First-principles data

| crystal | system | method | remark | result |
|---|---|---|---|---|
| adsorbate-free rutile-type SnO2(110) | ordered monolayer of the phosphonic acid C12H27O3P (R-PO(OH)2 → RPO3H* + H*, R = dodecyl, H* on a surface anion) | rev-vdW-DF2 | not checked against measurements; sensitive to the slab's thickness; a small difference, which magnifies errors; at one density or more, not every molecule is bonded to the surface; at one density or more, a proton has passed between the heads, so the equation gives their average form | reaction energy per added molecule (on going from 3.11 to 4.66 per nm², negative if favourable) -2.0 eV |
| bare WC(0001), ending in W | ordered monolayer of the carboxylic acid C5H10O2 (R-COOH → RCOO* + ½ H2, R = butyl) | rev-vdW-DF2 | not checked against measurements; a small difference, which magnifies errors; at one density or more, a carboxylate has bent over, and binds through its carbon too | reaction energy per added molecule (on going from 3.90 to 4.55 per nm², negative if favourable) -2.5 eV; reaction energy per added molecule (on going from 4.55 to 5.47 per nm², negative if favourable) -2.8 eV |
| pristine (110) facet of Cu | ordered monolayer of the amine C10H6F17N (R-NH2 → RNH2*, R = 1H,1H,2H,2H-perfluorodecyl) | optB88-vdW on rev-vdW-DF2 geometries | not checked against measurements; a thicker slab binds a little more weakly; a small difference, which magnifies errors | reaction energy per added molecule (on going from 2.79 to 3.19 per nm², negative if favourable) -1.9 eV; reaction energy per added molecule (on going from 3.19 to 3.72 per nm², negative if favourable) -2.4 eV |
| pristine MgO(100) | ordered monolayer of the sulfonic acid C18H38O3S (R-SO3H → RSO3* + H*, R = octadecyl, H* on a surface anion) | rev-vdW-DF2 | not checked against measurements; a small difference, which magnifies errors | reaction energy per added molecule (on going from 3.25 to 3.79 per nm², negative if favourable) -1.5 eV; reaction energy per added molecule (on going from 3.79 to 4.55 per nm², negative if favourable) -4.9 eV |
| pristine RuO2(110) | ordered monolayer of the amine C4H11N (R-NH2 → RNH2*, R = butyl) | BEEF-vdW on rev-vdW-DF2 geometries | not checked against measurements; r2SCAN+rVV10's magnetism here may be an artefact; a small difference, which magnifies errors; at one density or more, without spin, though the layer may be magnetic | reaction energy per added molecule (on going from 2.55 to 3.40 per nm², negative if favourable) -1.2 eV; reaction energy per added molecule (on going from 3.40 to 5.10 per nm², negative if favourable) -0.1 eV |
| pristine (110) facet of Ta | ordered monolayer of the phosphonic acid C11H25O3P (R-PO(OH)2 → RPO3H* + ½ H2, R = undecyl) | r2SCAN+rVV10 on rev-vdW-DF2 geometries | not checked against measurements; a small difference, which magnifies errors | reaction energy per added molecule (on going from 3.72 to 4.35 per nm², negative if favourable) -3.3 eV; reaction energy per added molecule (on going from 4.35 to 5.21 per nm², negative if favourable) -4.2 eV |
| pristine (111) facet of Al | ordered monolayer of the phosphonic acid C4H11O3P (R-PO(OH)2 → RPO3* + H2, R = butyl) | r2SCAN+rVV10 on rev-vdW-DF2 geometries | not checked against measurements; a thicker slab binds a little more weakly; a small difference, which magnifies errors | reaction energy per added molecule (on going from 3.63 to 4.15 per nm², negative if favourable) -3.6 eV |
| bare monoclinic WO3(001) | ordered monolayer of the carboxylic acid C7HF5O2 (R-COOH → RCOO* + H*, R = pentafluorophenyl, H* on a surface anion) | BEEF-vdW on rev-vdW-DF2 geometries | not checked against measurements; a small difference, which magnifies errors; at one density or more, protons moved, so the layer isn't quite the equation's product | reaction energy per added molecule (on going from 1.84 to 3.69 per nm², negative if favourable) -1.1 eV |
| pristine (111) facet of Pt | ordered monolayer of the phosphonic acid C12H27O3P (R-PO(OH)2 → RPO3* + H2, R = dodecyl) | optB88-vdW on rev-vdW-DF2 geometries | not checked against measurements; a small difference, which magnifies errors | reaction energy per added molecule (on going from 3.75 to 4.28 per nm², negative if favourable) -1.7 eV; reaction energy per added molecule (on going from 4.28 to 5.00 per nm², negative if favourable) -0.8 eV |
| adsorbate-free rutile-type TiO2(110) | ordered monolayer of the amine C10H6F17N (R-NH2 → RNH2*, R = 1H,1H,2H,2H-perfluorodecyl) | rev-vdW-DF2 | not checked against measurements; sensitive to the slab's thickness; a small difference, which magnifies errors | reaction energy per added molecule (on going from 2.09 to 2.61 per nm², negative if favourable) -2.0 eV; reaction energy per added molecule (on going from 2.61 to 3.49 per nm², negative if favourable) -1.2 eV |
| pristine AlN(10-10) | ordered monolayer of the phosphonic acid C4H11O3P (R-PO(OH)2 → RPO3H* + H*, R = butyl, H* on a surface anion) | BEEF-vdW on rev-vdW-DF2 geometries | not checked against measurements; a small difference, which magnifies errors; at one density or more, protons moved, so the layer isn't quite the equation's product; at one density or more, the molecules pull a cation off the surface, and may etch it | reaction energy per added molecule (on going from 3.24 to 4.32 per nm², negative if favourable) -2.9 eV |
| pristine (110) facet of W | ordered monolayer of the carboxylic acid C8H8O2 (R-COOH → RCOO* + ½ H2, R = benzyl) | rev-vdW-DF2 | not checked against measurements; a small difference, which magnifies errors; at one density or more, a carboxylate has bent over, and binds through its carbon too | reaction energy per added molecule (on going from 4.04 to 4.72 per nm², negative if favourable) -2.9 eV |
| pristine (111) facet of Ir | ordered monolayer of the carboxylic acid C12H24O2 (R-COOH → RCOO* + ½ H2, R = undecyl) | BEEF-vdW on rev-vdW-DF2 geometries | not checked against measurements; a thicker slab probably binds a little more strongly; a small difference, which magnifies errors | reaction energy per added molecule (on going from 3.93 to 4.49 per nm², negative if favourable) -1.6 eV; reaction energy per added molecule (on going from 4.49 to 5.24 per nm², negative if favourable) -1.4 eV |
| pristine (0001) facet of Co | ordered monolayer of the carboxylic acid C12H22O2 (R-COOH → RCOO* + ½ H2, R = undec-10-enyl) | rev-vdW-DF2 | not checked against measurements; a small difference, which magnifies errors | reaction energy per added molecule (on going from 3.81 to 4.76 per nm², negative if favourable) -1.9 eV; reaction energy per added molecule (on going from 4.76 to 5.44 per nm², negative if favourable) -1.3 eV |
| bare RuAl(110) | ordered monolayer of the alcohol C18H38O (R-OH → RO* + ½ H2, R = octadecyl) | optB88-vdW on rev-vdW-DF2 geometries | not checked against measurements; r2SCAN+rVV10's magnetism here may be an artefact; a small difference, which magnifies errors | reaction energy per added molecule (on going from 3.19 to 3.99 per nm², negative if favourable) -3.5 eV; reaction energy per added molecule (on going from 3.99 to 5.32 per nm², negative if favourable) -3.1 eV |
| bare TiN(100) | ordered monolayer of the thiol C6HF5S (R-SH → RS* + ½ H2, R = pentafluorophenyl) | r2SCAN+rVV10 on rev-vdW-DF2 geometries | not checked against measurements; a small difference, which magnifies errors | reaction energy per added molecule (on going from 2.80 to 3.20 per nm², negative if favourable) -1.5 eV; reaction energy per added molecule (on going from 3.20 to 3.74 per nm², negative if favourable) -1.9 eV |
| pristine GaN(10-10) | ordered monolayer of the thiol C11H24OS (R-SH → RS* + H*, R = 11-hydroxyundecyl, H* on a surface anion) | optB88-vdW on rev-vdW-DF2 geometries | not checked against measurements; a small difference, which magnifies errors | reaction energy per added molecule (on going from 2.43 to 3.04 per nm², negative if favourable) -4.5 eV; reaction energy per added molecule (on going from 3.04 to 4.06 per nm², negative if favourable) -4.4 eV |
| pristine (111) facet of Au | ordered monolayer of the phosphonic acid C6H2F5O3P (R-PO(OH)2 → RPO3H* + ½ H2, R = pentafluorophenyl) | optB88-vdW on rev-vdW-DF2 geometries | not checked against measurements; without the herringbone reconstruction; a small difference, which magnifies errors | reaction energy per added molecule (on going from 2.75 to 3.43 per nm², negative if favourable) -1.8 eV; reaction energy per added molecule (on going from 3.43 to 3.92 per nm², negative if favourable) -1.6 eV |
| pristine Cu2O(111) | ordered monolayer of the carboxylic acid C12H25NO2 (R-COOH → RCOO* + H*, R = 11-aminoundecyl, H* on a surface anion) | rev-vdW-DF2 | not checked against measurements; a non-stoichiometric surface may be more stable; a small difference, which magnifies errors; at one density or more, not every molecule is bonded to the surface; at one density or more, protons moved, so the layer isn't quite the equation's product; at one density or more, includes a rearrangement of the surface | reaction energy per added molecule (on going from 3.23 to 4.84 per nm², negative if favourable) -1.9 eV |
| bare NiAl(110) | ordered monolayer of the amine C4H11N (R-NH2 → RNH2*, R = butyl) | optB88-vdW on rev-vdW-DF2 geometries | not checked against measurements; a small difference, which magnifies errors | reaction energy per added molecule (on going from 3.46 to 4.33 per nm², negative if favourable) -0.8 eV |
| alpha-phase Al2O3 with a clean exposed (1-102) plane | ordered monolayer of the amine C18H39N (R-NH2 → RNH2*, R = octadecyl) | r2SCAN+rVV10 on rev-vdW-DF2 geometries | not checked against measurements; a small difference, which magnifies errors | reaction energy per added molecule (on going from 2.74 to 4.11 per nm², negative if favourable) -3.7 eV |
| clean monoclinic ZrO2(001) | ordered monolayer of the phosphonic acid C12H27O3P (R-PO(OH)2 → RPO3H* + H*, R = dodecyl, H* on a surface anion) | BEEF-vdW on rev-vdW-DF2 geometries | not checked against measurements; the surface may rebuild to a lower form; a small difference, which magnifies errors; at one density or more, includes a rearrangement of the surface; at one density or more, protons moved, so the layer isn't quite the equation's product | reaction energy per added molecule (on going from 2.48 to 3.73 per nm², negative if favourable) -2.9 eV |
| bare rutile GeO2(110) | ordered monolayer of the phosphonic acid C12H27O3P (R-PO(OH)2 → RPO3H* + H*, R = dodecyl, H* on a surface anion) | rev-vdW-DF2 | not checked against measurements; sensitive to the slab's thickness; a small difference, which magnifies errors | reaction energy per added molecule (on going from 2.80 to 3.74 per nm², negative if favourable) -2.4 eV |
| pristine (111) facet of Rh | ordered monolayer of the amine C10H6F17N (R-NH2 → RNH2*, R = 1H,1H,2H,2H-perfluorodecyl) | r2SCAN+rVV10 on rev-vdW-DF2 geometries | not checked against measurements; a small difference, which magnifies errors | reaction energy per added molecule (on going from 2.30 to 2.68 per nm², negative if favourable) -2.1 eV; reaction energy per added molecule (on going from 2.68 to 3.22 per nm², negative if favourable) -1.8 eV |
| clean monoclinic HfO2(001) | ordered monolayer of the phosphonic acid C11H23O3P (R-PO(OH)2 → RPO3H* + H*, R = undec-10-enyl, H* on a surface anion) | r2SCAN+rVV10 on rev-vdW-DF2 geometries | not checked against measurements; the surface may rebuild to a lower form; a small difference, which magnifies errors; at one density or more, includes a rearrangement of the surface; at one density or more, protons moved, so the layer isn't quite the equation's product | reaction energy per added molecule (on going from 2.53 to 3.79 per nm², negative if favourable) -4.0 eV |